Simulation summary

* Ga2AlBP4 (space group P3m1): OFR2 volume per atom 18.1 Å3/atom